Computed values

trigonal Al4N2PAs in P3m1, (11-20)-oriented surface, 7.0 Å thick film by SevenNet-l3i5 (machine-learned potential) → surface energy 0.20 J/m²
rhombohedral KIrF6 in R-3m, (11-20)-oriented surface, 15.2 Å thick film by r²SCAN+rVV10 → electron affinity 7.21 eV
PtNi3Al6 in P3m1, (11-20) surface, 6.1 Å film by GGA-PBEsol → computed band gap 0.00 eV
Hf5NbRh4 in P4/mmm, (110) surface, 7.0 Å film by HSE06 → work function 4.11 eV
tetragonal ordered NbW0.2Mo0.8 in P4/mmm by GGA-PBEsol → shear modulus (Hill average) 86.90 GPa, Young's modulus (Hill average) 232.2 GPa, elastic constant C11 402.1 GPa, elastic constant C12 156.6 GPa, elastic constant C13 148.2 GPa, elastic constant C33 409.6 GPa
rhombohedral BaSr2Lu4O9 in R32 by r²SCAN → mean electron mass 0.50 electron masses
HfMoSb in I4/mmm by OFR2 → density of states within about 0.4 eV of the Fermi level 0.332 states/eV per atom
monoclinic ordered In0.625Ga0.375S in Cm by PET-OMat-S+D3(BJ) (machine-learned potential) → volume 24.2 Å³ per atom
Ag3NO3Se in R3c, Sn substituting for N, 1 in 4 by PBEsol+D3(BJ) (remark: doubtful: it includes the strain energy of another functional's geometry) → substitution energy -0.43 eV
TaNb2Co9, (0001) film, thickness: approx. 12 Å, indexing: ordered cell by r²SCAN → density of states within about 0.2 eV of the Fermi level 0.485 states/eV per atom, spin polarisation near the Fermi level -47.30 %, largest spin moment on one atom 1.334 μB
hexagonal Zr4AuN3 in P63/mmc, neutral gold-site vacancy, calculated in a cell of 48 atoms by mBEEF → density of states within about 0.4 eV of the Fermi level 0.414 states/eV per atom
trigonal HgZn2S2Se in P3m1, neutral zinc-site vacancy (site 1 of 4), calculated in a cell of 36 atoms by r²SCAN → computed widest gap near the Fermi level 0.647 eV, computed gap between filled and empty levels 0.000 eV